DFT results

anatase TiO2 with 3 Sc for Ti and 1 interstitial Sc in 12 formula units, lowest arrangement found, stress-free, space group P1, the ideal anatase cell's axes a ≤ b, single domain at 0 K and fixed strain by PBEsol (remark: the same calculation in r2SCAN+rVV10 missed its lab check; functionals disagree over twofold along one direction; the cell is polar, so this may be a frozen ferroelectric's response) -> isotropic average of the static dielectric tensor 38.6, zero-frequency relative permittivity along a 34.6, total (electronic + ionic) dielectric constant along b 60.7, static permittivity parallel to the c axis 20.4
polar orthorhombic (Pca21) ZrO2 with La on 6.25% of the cation sites and Nb on 6.25% of the cation sites, (001) growth plane, 0% biaxial strain, disorder represented by a single quasi-random Zr28La2Nb2O64 supercell by PBEsol (remark: not checked against measurements) -> mean static dielectric constant at fixed strain 29.3, low-frequency dielectric constant along the growth direction at constant strain 31.2, tr(ε_∞)/3 5.60, low-frequency dielectric constant along [100], the long axis, at constant strain 24.4, strain-clamped static dielectric constant ε_bb 32.2, clamped static relative permittivity along the polar axis c 31.2
Al-doped rutile TiO2 with 1 Al replacing Ti and 1 interstitial H per 8 formula units, most stable configuration found, (110)-oriented film coherently strained on IrO2, P1 symmetry, axes of the ideal rutile cell with a ≤ b, monodomain, 0 K, fixed strain by r²SCAN+rVV10 with PBEsol's Born charges and ε∞ (remark: this method missed its lab check; the cell is polar, so this may be a frozen ferroelectric's response; undoped rutile TiO2 comes out much too soft) -> isotropic average of the static dielectric tensor 71.6, out-of-plane static dielectric constant 90.6, zero-frequency relative permittivity along a 68.0, total (electronic + ionic) dielectric constant along b 77.1, static permittivity parallel to the c axis 69.6
P21/c HfO2 with 3.12% of the cations replaced by Ca and 6.25% by Nb, zero pressure, one Hf29Nb2CaO64 SQS by HSE06 -> mean static dielectric constant at fixed strain 18.0, lowest principal static κ at fixed strain 14.8, intermediate principal value of the clamped static dielectric tensor 18.6, highest principal static k value at fixed strain 20.5
HfO2 with the monoclinic P21/c structure, Sc acceptors on 6.25% of the cation sublattice, O-site vacancies (1.56%) providing charge compensation, Hf30Sc2O63 SQS supercell, one configuration, matched to the polar phase's (111) plane at +2% biaxial strain, own lowest-energy orientation by r2SCAN (remark: not checked against measurements) -> mean static dielectric constant at fixed strain 18.4, clamped static out-of-plane κ for a long axis about 55° and a 2-fold axis about 55° to the film normal, the normal lying in the obtuse angle 19.1, tr(ε_∞)/3 4.64, lowest principal static κ at fixed strain 15.4, intermediate principal value of the clamped static dielectric tensor 19.4, highest principal static k value at fixed strain 20.4
anatase TiO2:Al,Ta (1 Al and 1 Ta at Ti sites, 8-formula-unit cell), minimum-energy configuration among those examined, no residual stress, sp. gr. P-42m, anatase parent-cell axes (a ≤ b), monodomain at constant strain and 0 K by LDA (remark: the same calculation in r2SCAN+rVV10 missed its lab check) -> isotropic average of the static dielectric tensor 34.6, zero-frequency relative permittivity along a 40.6, total (electronic + ionic) dielectric constant along b 40.6, static permittivity parallel to the c axis 22.8
polar orthorhombic (Pca21) HfO2 with Sc on 6.25% of the cation sites and W on 3.12% of the cation sites, zero pressure, one Hf29Sc2WO64 SQS by r²SCAN+rVV10 -> mean static dielectric constant at fixed strain 21.7, low-frequency dielectric constant along [100], the long axis, at constant strain 19.2, strain-clamped static dielectric constant ε_bb 23.6, clamped static relative permittivity along the polar axis c 22.3
monoclinic (P21/c) HfO2 with Ta on 6.25% of the cation sites and N on 3.12% of the anion sites, stress-free, one quasi-random Hf30Ta2O62N2 cell by HSE06 -> mean static dielectric constant at fixed strain 17.7, lowest principal static κ at fixed strain 14.6, intermediate principal value of the clamped static dielectric tensor 18.6, highest principal static k value at fixed strain 19.8
polar orthorhombic (Pca21) ZrO2 with Ga on 6.25% of the cation sites and compensating vacancies on 1.56% of the O sites, (111) growth plane, +2% biaxial strain, disorder represented by a single quasi-random Zr30Ga2O63 supercell by r2SCAN (remark: not checked against measurements; the polar phase is strongly distorted) -> mean static dielectric constant at fixed strain 31.7, low-frequency dielectric constant along the growth direction at constant strain 34.4, tr(ε_∞)/3 4.93, low-frequency dielectric constant along [100], the long axis, at constant strain 21.6, strain-clamped static dielectric constant ε_bb 32.9, clamped static relative permittivity along the polar axis c 40.5
monoclinic (P21/c) HfO2, clamped to the polar phase's (111) plane at +3% biaxial strain, in its own lowest orientation by r2SCAN (remark: not checked against measurements) -> mean static dielectric constant at fixed strain 18.9, clamped static out-of-plane κ for a long axis about 55° and a 2-fold axis about 55° to the film normal, the normal lying in the obtuse angle 19.2, tr(ε_∞)/3 4.66, lowest principal static κ at fixed strain 15.2, intermediate principal value of the clamped static dielectric tensor 19.9, highest principal static k value at fixed strain 21.7
HfO2 in the monoclinic P21/c phase, Ta substituting on 12.5% of cation sites and N on 6.25% of anion sites, zero pressure, one Hf28Ta4O60N4 SQS by r2SCAN -> mean static dielectric constant at fixed strain 19.2, lowest principal static κ at fixed strain 15.6, intermediate principal value of the clamped static dielectric tensor 20.7, highest principal static k value at fixed strain 21.4
P21/c monoclinic phase of HfO2 with Ti dopants occupying 12.5% of cation sites, Hf28Ti4O64 SQS supercell, one configuration, matched to the polar phase's (001) plane at 0% biaxial strain, own lowest-energy orientation by r²SCAN+rVV10 (remark: not checked against measurements) -> mean static dielectric constant at fixed strain 19.9, static ε^S_33 in the film frame, long axis along the normal and twofold axis in the plane 16.0, tr(ε_∞)/3 4.88, lowest principal static κ at fixed strain 15.4, intermediate principal value of the clamped static dielectric tensor 21.8, highest principal static k value at fixed strain 22.6
Ca3Zr2O7 member of the Ruddlesden-Popper homologous series, (001) film at +2% biaxial strain, space group Cmc21, the ideal Ruddlesden-Popper cell's axes a ≤ b, single domain at 0 K and fixed strain by r²SCAN+rVV10 with PBEsol's Born charges and ε∞ (remark: not checked against measurements) -> isotropic average of the static dielectric tensor 28.5, out-of-plane static dielectric constant 19.7, zero-frequency relative permittivity along a 32.9, total (electronic + ionic) dielectric constant along b 32.9, static permittivity parallel to the c axis 19.7
TiO2 in the anatase structure with 1 Ti vacancy accompanying 2 Ti-site W per 8 formula units, most stable of the configurations tested, unstressed P2 structure, axes as in ideal anatase with a ≤ b, single-domain constant-strain values at 0 K by PBEsol (remark: the same calculation in r2SCAN+rVV10 missed its lab check; the cell is polar, so this may be a frozen ferroelectric's response) -> isotropic average of the static dielectric tensor 43.0, zero-frequency relative permittivity along a 54.1, total (electronic + ionic) dielectric constant along b 54.1, static permittivity parallel to the c axis 20.9
P21/c HfO2 with 6.25% of the cations replaced by Sc and 6.25% by Nb, zero pressure, one Hf28Sc2Nb2O64 SQS by r²SCAN+rVV10 -> mean static dielectric constant at fixed strain 18.2, lowest principal static κ at fixed strain 14.7, intermediate principal value of the clamped static dielectric tensor 19.2, highest principal static k value at fixed strain 20.8
polar orthorhombic (Pca21) ZrO2 with Yb on 18.8% of the cation sites and compensating vacancies on 4.69% of the O sites, zero pressure, one Zr26Yb6O61 SQS by PBEsol (remark: the polar phase is strongly distorted) -> mean static dielectric constant at fixed strain 29.8, low-frequency dielectric constant along [100], the long axis, at constant strain 25.0, strain-clamped static dielectric constant ε_bb 27.4, clamped static relative permittivity along the polar axis c 36.9
O-deficient t-ZrO2 (P42/nmc) with 3.12% of O sites vacant and uncompensated, epitaxially matched to polar-phase (111) at 0% in-plane biaxial strain, oriented to minimize its own energy, Zr32O62 cell by r2SCAN (remark: the same calculation in r2SCAN+rVV10 missed its lab check) -> mean static dielectric constant at fixed strain 54.1, static ε_zz at fixed strain, z along the film normal and the fourfold axis at about 55° to z 57.3, lowest principal static κ at fixed strain 18.4, intermediate principal value of the clamped static dielectric tensor 66.1, highest principal static k value at fixed strain 77.8
scandium-doped tetragonal ZrO2 (space group P42/nmc) with Sc on 6.25% of its cation sites and compensating vacancies on 1.56% of its O sites, Zr30Sc2O63 SQS supercell, one configuration, matched to the polar phase's (001) plane at 0% biaxial strain, own lowest-energy orientation by r2SCAN (remark: the same calculation in r2SCAN+rVV10 missed its lab check) -> mean static dielectric constant at fixed strain 57.4, out-of-plane static dielectric constant (constant strain, c axis in plane) 74.9, lowest principal static κ at fixed strain 18.9, intermediate principal value of the clamped static dielectric tensor 69.7, highest principal static k value at fixed strain 83.6
P21/c HfO2 with 6.25% of the cations replaced by Y and 6.25% by Nb, Hf28Y2Nb2O64 SQS supercell, one configuration, matched to the polar phase's (001) plane at +2% biaxial strain, own lowest-energy orientation by r2SCAN (remark: not checked against measurements) -> mean static dielectric constant at fixed strain 18.8, low-frequency clamped dielectric constant normal to the film, long and twofold axes in-plane 21.5, tr(ε_∞)/3 4.61, lowest principal static κ at fixed strain 15.4, intermediate principal value of the clamped static dielectric tensor 19.1, highest principal static k value at fixed strain 21.7
Lu/Nb co-doped tetragonal HfO2 (P42/nmc) with 12.5% Lu and 12.5% Nb on the cation sites, zero pressure, one Hf24Lu4Nb4O64 SQS by PBEsol (remark: the same calculation in r2SCAN+rVV10 missed its lab check) -> mean static dielectric constant at fixed strain 42.1, lowest principal static κ at fixed strain 22.6, intermediate principal value of the clamped static dielectric tensor 46.7, highest principal static k value at fixed strain 57.2
lanthanum-doped tetragonal Hf0.75Zr0.25O2 (space group P42/nmc) with La on 12.5% of its cation sites and compensating vacancies on 3.12% of its O sites, zero pressure, one Hf21Zr7La4O62 SQS by r²SCAN+rVV10 (remark: this method missed its lab check; the tetragonal cell is distorted, and is tetragonal only on average; nearer to cubic than to tetragonal) -> mean static dielectric constant at fixed strain 31.1, lowest principal static κ at fixed strain 27.7, intermediate principal value of the clamped static dielectric tensor 28.3, highest principal static k value at fixed strain 37.3
polar orthorhombic (Pca21) Hf0.5Zr0.5O2 with Zn on 6.25% of the cation sites and compensating vacancies on 3.12% of the O sites, stress-free, one quasi-random Hf15Zr15Zn2O62 cell by r²SCAN+rVV10 -> mean static dielectric constant at fixed strain 23.4, low-frequency dielectric constant along [100], the long axis, at constant strain 20.2, strain-clamped static dielectric constant ε_bb 23.9, clamped static relative permittivity along the polar axis c 26.1
a (100) superlattice of rutile TiO2 and HfO2, 5 and 1 cation planes in turn, stress-free, space group P2/m, the ideal rutile cell's axes, single domain at 0 K and fixed strain by LDA (remark: the same calculation in r2SCAN+rVV10 missed its lab check; the rutile cell can't hold a distortion that may lower it; functionals disagree on whether it's polar; undoped rutile TiO2 comes out much too soft) -> isotropic average of the static dielectric tensor 2000, static permittivity ε_⊥ perpendicular to the layers 109, zero-frequency relative permittivity along a 109, total (electronic + ionic) dielectric constant along b 142, static permittivity parallel to the c axis 5740
Sn-alloyed SrTiO3 perovskite with 7 Sn on the Ti sublattice per 8 formula units, 1 SQS cell, unstressed, sp. gr. P-1, a_pc ≤ b_pc ≤ c_pc, monodomain, 0 K, const. strain by PBEsol (remark: the same calculation in r2SCAN+rVV10 missed its lab check; omits the quantum motion that keeps real SrTiO3 non-polar) -> isotropic average of the static dielectric tensor 22.3, zero-frequency relative permittivity along a 23.0, total (electronic + ionic) dielectric constant along b 22.4, static permittivity parallel to the c axis 21.5
P21/c-phase Hf0.5Zr0.5O2 doped with silicon (3.12% of cations) and containing uncompensated oxygen vacancies (3.12% of oxygen sites), zero pressure, one Zr16Hf15SiO62 SQS by r2SCAN (remark: not checked against measurements) -> mean static dielectric constant at fixed strain 19.7, tr(ε_∞)/3 5.13, lowest principal static κ at fixed strain 15.3, intermediate principal value of the clamped static dielectric tensor 20.6, highest principal static k value at fixed strain 23.3
polar orthorhombic (Pca21) ZrO2 with Ba on 3.12% of the cation sites and compensating vacancies on 1.56% of the O sites, (111) growth plane, -3% biaxial strain, disorder represented by a single quasi-random Zr31BaO63 supercell by r2SCAN (remark: not checked against measurements) -> mean static dielectric constant at fixed strain 25.2, low-frequency dielectric constant along the growth direction at constant strain 27.2, tr(ε_∞)/3 5.02, low-frequency dielectric constant along [100], the long axis, at constant strain 20.9, strain-clamped static dielectric constant ε_bb 24.7, clamped static relative permittivity along the polar axis c 29.9
P21/c ZrO2 with 6.25% of the cations replaced by Al and 3.12% by W, zero pressure, one Zr29Al2WO64 SQS by r2SCAN -> mean static dielectric constant at fixed strain 20.4, lowest principal static κ at fixed strain 16.7, intermediate principal value of the clamped static dielectric tensor 21.1, highest principal static k value at fixed strain 23.4
anatase TiO2 supercell of 8 formula units with 2 Y substituting for Ti and 2 Cl for O, minimum-energy configuration among those examined, no residual stress, sp. gr. P-1, anatase parent-cell axes (a ≤ b), monodomain at constant strain and 0 K by r²SCAN+rVV10 with PBEsol's Born charges and ε∞ (remark: this method missed its lab check; functionals give different forms of the anatase cell) -> isotropic average of the static dielectric tensor 31.8, zero-frequency relative permittivity along a 27.9, total (electronic + ionic) dielectric constant along b 47.6, static permittivity parallel to the c axis 19.9
monoclinic ZrO2, space group P21/c, anion-doped with nitrogen (3.12% of anion sites) and containing 1.56% compensating oxygen vacancies, epitaxially matched to polar-phase (111) at -2% in-plane biaxial strain, oriented to minimize its own energy, Zr32O61N2 cell by PBEsol (remark: not checked against measurements; the monoclinic phase is strongly distorted) -> mean static dielectric constant at fixed strain 23.5, clamped out-of-plane static permittivity, long axis ≈55° and twofold axis ≈55° from the film normal, normal within its acute angle 23.9, tr(ε_∞)/3 5.41, lowest principal static κ at fixed strain 18.4, intermediate principal value of the clamped static dielectric tensor 23.7, highest principal static k value at fixed strain 28.6
tetragonal (P42/nmc) ZrO2:Ga,F with Ga at a cation-site fraction of 6.25% and F at an anion-site fraction of 3.12%, zero pressure, one Zr30Ga2O62F2 SQS by r²SCAN+rVV10 (remark: this method missed its lab check) -> mean static dielectric constant at fixed strain 40.5, lowest principal static κ at fixed strain 17.8, intermediate principal value of the clamped static dielectric tensor 42.7, highest principal static k value at fixed strain 61.1
polar orthorhombic (Pca21) HfO2 with Be on 6.25% of the cation sites and compensating vacancies on 3.12% of the O sites, zero pressure, one Hf30Be2O62 SQS by PBEsol -> mean static dielectric constant at fixed strain 22.2, low-frequency dielectric constant along [100], the long axis, at constant strain 19.4, strain-clamped static dielectric constant ε_bb 23.8, clamped static relative permittivity along the polar axis c 23.5
rock-salt MgO with 4 Be for Mg in 16 formula units, one quasi-random cell, (111) film clamped to the lattice of TiN, space group P1, pseudocubic axes a ≤ b ≤ c, single domain at 0 K and fixed strain by LDA (remark: the same calculation in r2SCAN+rVV10 missed its lab check; for one orientation of the dopants; r2SCAN+rVV10 misses the rise in permittivity seen in real (Be,Mg)O films) -> isotropic average of the static dielectric tensor 10.0, out-of-plane static dielectric constant 9.37, zero-frequency relative permittivity along a 9.69, total (electronic + ionic) dielectric constant along b 10.1, static permittivity parallel to the c axis 10.2